tetragonal Zr₆RuOs₂ (100) in I4/mcm; r2SCAN meta-GGA; surface energy 2.0 J/m2
trigonal K₃Lu(AsO₄)₂ in P3̄m1; r²SCAN+rVV10; magnetic moment 0.0 μB/atom
trigonal ordered Cd₀.₅Zn₀.₅Se in P3m1; r2SCAN meta-GGA; formation energy -0.8 eV/atom
MnAl2O4 spinel in Fd-3m, temperature: 300; Boltzmann equation in PET-OMat, on a structure that the potential relaxed and DFT didn't (remark: without scattering by spins); lattice thermal conductivity along b at 300 K by the Boltzmann equation in a learned potential 13.07 W/(m K); lattice thermal conductivity along c at 300 K by the Boltzmann equation in a learned potential 13.07 W/(m K)
monoclinic PbSb₃OSe₃SF in C2/m; HSE06+D3; calculated least direct gap 1.41 eV; density 6.46 g/cm³
tetragonal RbBaP in P4/nmm; GW (G0W0@r²SCAN); calculated band gap 1.8 eV
tetragonal Ta₃Re in P4/mmm, spin-orbit: if heavy; Ziman's formula (on r²SCAN's electron-phonon coupling, with PBEsol's spin-orbit correction); rise of the phonon-limited resistivity with temperature at 300 K in r2SCAN, with any correction for spin-orbit coupling 0.358 % per K
monoclinic yttrium oxide in C2/m; HSE06 hybrid DFT; lattice thermal conductivity in its best direction at 300 K by the Boltzmann equation in HSE06 5.29 W/(m K)